Calculated properties

trigonal CaLaPt2As2 (P-3m1) by GGA-PBEsol -> density of states within about 0.2 eV of the Fermi energy 0.347 states/eV per atom, Voigt–Reuss–Hill shear modulus 38.25 GPa, polycrystalline Young's modulus (Hill) 101.1 GPa, elastic stiffness coefficient c11 200.4 GPa, elastic stiffness coefficient c12 124.0 GPa, elastic stiffness coefficient c13 47.41 GPa
MgVO3 (Cmcm), +1.6% biaxial strain in the (100) plane, other dimensions held by HSE06 hybrid DFT -> max. atomic spin moment ms 0.791 μB, energy relative to the unstrained structure 6.622 meV atom⁻¹, mean biaxial stress (tension positive) 4.642 GPa
monoclinic Mo3Ag (P2/m) by GGA-PBEsol -> min. optical phonon freq. at Γ (imag. as negative) 53.67 cm⁻¹
orthorhombic Nb11Fe (Immm) by GGA-PBEsol -> bulk elastic modulus 189 GPa
orthorhombic TiGeSi2O8 (Immm) by HSE06 hybrid DFT (remark: doubtful: it includes the strain energy of another functional's geometry) -> enthalpy of mixing ΔH_mix from the Cmmm end members GeSiO4 and TiSiO4 24.57 meV atom⁻¹
orthorhombic HfGaAl (Pmma) by GGA-PBEsol -> calculated bandgap 0.00 eV
tetragonal PbGe3 (I-42d), at the lattice parameters of SnGe3 by GGA-PBEsol (remark: without LO-TO splitting) -> top zone-centre optical mode 280 cm⁻¹
rhombohedral BaZn3Si (R3m), at the lattice parameters of BaAu3Si by GGA-PBEsol (remark: doubtful) -> density of states within about 0.2 eV of the Fermi energy 0.591 states/eV per atom